With RPBE, we obtain for the (001) surface of Fe7Ga (I4/mmm) an energy of oxygen adsorption with the revised Perdew–Burke–Ernzerhof (RPBE) functional of -0.65 eV, an energy of carbon adsorption with the revised Perdew–Burke–Ernzerhof (RPBE) functional of 0.96 eV and a carbon adsorption energy minus oxygen adsorption energy calculated with the RPBE functional of 1.612 eV.

Calculations on MnAlSi (I4/mmm) with r2SCAN yield an average volume per atom of 13.4 Å^3/atom.

With HSE06, we obtain for KCuZnTe2 (I-4m2) an average volume per atom of 27.9 Å^3/atom.

With r2SCAN+rVV10, we obtain for BaSn3S4 (Pm) a heat of formation of -1.00 eV per atom.

With r2SCAN, we obtain for the L12 Pt3Zn(110) surface a WF of 5.01 eV.

With HSE06+D3, we obtain for BaTe2O6 (Cmcm) a magnetization M of 0.00 μB per atom.

Calculations on HfW2 (I4/mmm, no. 139) with r2SCAN yield an elastic shear modulus of 81 GPa and an E of 216 GPa.

Calculations on Zr5GeSb3 (P6_3/mcm, no. 193) with r2SCAN yield a heat of formation of -0.89 eV per atom.

Calculations on NiAs-type RhBi with r2SCAN+rVV10 yield a magnetization M of 0.00 μB per atom.

Calculations on YGaN2 (Pna2_1, no. 33) with HSE06 with spin-orbit coupling where it matters, over all directions yield an electron effective mass m* of 0.36 m_e.

Calculations on the (010) surface of BiInO4 (Cmmm) with r2SCAN+rVV10 yield a surface formation energy of 0.82 J/m².

Calculations on CrMnPt6 (P4/mmm, no. 123) with r2SCAN yield an average volume per atom of 14.9 Å^3/atom.

Calculations on a neutral missing selenium atom in CdZnSe2 (P-4m2, no. 115) with HSE06 yield a total magnetic moment difference (cell with one vacancy minus perfect cell) of 0.00 μ_B.

With r2SCAN+rVV10, we obtain for HgBi2 (P-3m1, no. 164) an elastic shear modulus of 12 GPa and an E of 30 GPa.

Calculations on NaCo2In9 (P6/mmm) with r2SCAN+rVV10 yield a contribution of {0001} to the surface area of the equilibrium crystal shape (ECS) of 0.2 %.

Calculations on a neutral missing selenium atom in Ag2HgGeTe2Se2 (C2, no. 5) (Se-rich) with r2SCAN+rVV10 yield a formation energy of 1.42 eV.